r2SCAN+rVV10//rev-vdW-DF2 predicts that the reaction MoH2Cp2(g) + 2 SiH4(g) → MoSi2(s) + 2 CpH(g) + 4 H2(g) (remark: this method missed its lab check, putting depositions too far uphill) has an electronic energy change of the reaction, ΔE of -1.49 eV, a Δ_rG at 200 °C, p_i = 1 bar for every gas of -3.28 eV, a Δ_rG at 300 °C, p_i = 1 bar for every gas of -3.64 eV and a Δ_rG at 400 °C, p_i = 1 bar for every gas of -4.01 eV. optB88-vdW//rev-vdW-DF2 predicts that the reaction TiF4(g) + 3/2 Si2Cl6(g) + 9/2 H2(g) → TiSi2(s) + SiF4(g) + 9 HCl(g) (remark: this method missed its lab check, putting depositions too far uphill) has an electronic energy change of the reaction, ΔE of 6.30 eV, a Δ_rG at 200 °C, p_i = 1 bar for every gas of 4.28 eV, a Δ_rG at 300 °C, p_i = 1 bar for every gas of 3.86 eV and a Δ_rG at 400 °C, p_i = 1 bar for every gas of 3.45 eV. rev-vdW-DF2 gives the net reaction RhF6(gas) + 3 Al(CH3)3(gas) → Rh(solid) + 3 Al(CH3)F2(gas) + 6 CH3(gas) (remark: this method missed its lab check, putting depositions too far uphill) an electronic energy change of the reaction, ΔE of -4.73 eV, a Δ_rG at 200 °C, p_i = 1 bar for every gas of -8.69 eV, a Δ_rG at 300 °C, p_i = 1 bar for every gas of -9.41 eV and a Δ_rG at 400 °C, p_i = 1 bar for every gas of -10.12 eV. optB88-vdW//rev-vdW-DF2 predicts that the deposition of Mo(s) from MoCl5(g) and 5/2 HCHO(g), releasing 5/2 CO(g) and 5 HCl(g) (remark: this method missed its lab check, putting depositions too far uphill) has an electronic energy change of the reaction, ΔE of 1.95 eV, a Δ_rG at 200 °C, p_i = 1 bar for every gas of -0.98 eV, a Δ_rG at 300 °C, p_i = 1 bar for every gas of -1.50 eV and a Δ_rG at 400 °C, p_i = 1 bar for every gas of -2.02 eV. r2SCAN+rVV10//rev-vdW-DF2 predicts that the reaction 23/2 NiAl(s) + Ni(Me-amd)2(g) → 5/2 Ni5Al3(s) + 4 AlN(s) + 7/2 C(s) + 9/2 CH4(g) (Me-amd: N,N'-dimethylacetamidinate) (remark: this method missed its lab check, putting depositions too far uphill) has an electronic energy change of the reaction, ΔE of -12.71 eV, a Δ_rG at 200 °C, p_i = 1 bar for every gas of -14.31 eV, a Δ_rG at 300 °C, p_i = 1 bar for every gas of -14.57 eV and a Δ_rG at 400 °C, p_i = 1 bar for every gas of -14.81 eV. r2SCAN+rVV10//rev-vdW-DF2 gives Ru(CH2CHCHCH2)(CO)3 (g) + 4 O2 (g) = Ru (s) + 4 CO2 (g) + 3 CO (g) + 3 H2 (g) (remark: this method missed its lab check, putting depositions too far uphill) an electronic energy change of the reaction, ΔE of -12.89 eV, a Δ_rG at 200 °C, p_i = 1 bar for every gas of -16.44 eV, a Δ_rG at 300 °C, p_i = 1 bar for every gas of -17.06 eV and a Δ_rG at 400 °C, p_i = 1 bar for every gas of -17.69 eV. r2SCAN+rVV10//rev-vdW-DF2 predicts that the reaction Pt(PF3)4(g) + SiH3N(CH3)2(g) → PtSi(s) + HN(CH3)2(g) + 4 PF3(g) + H2(g) (remark: this method missed its lab check, putting depositions too far uphill) has an electronic energy change of the reaction, ΔE of 1.22 eV, a Δ_rG at 200 °C, p_i = 1 bar for every gas of -1.80 eV, a Δ_rG at 300 °C, p_i = 1 bar for every gas of -2.38 eV and a Δ_rG at 400 °C, p_i = 1 bar for every gas of -2.95 eV. RPBE//rev-vdW-DF2 predicts that the reaction Ni(CH2CHCH2)Cp(g) + 2 SiH4(g) → NiSi2(s) + 8/5 CpH(g) + 21/5 H2(g) (remark: this method missed its lab check, putting depositions too far uphill) has an electronic energy change of the reaction, ΔE of -1.19 eV, a Δ_rG at 200 °C, p_i = 1 bar for every gas of -2.81 eV, a Δ_rG at 300 °C, p_i = 1 bar for every gas of -3.10 eV and a Δ_rG at 400 °C, p_i = 1 bar for every gas of -3.41 eV.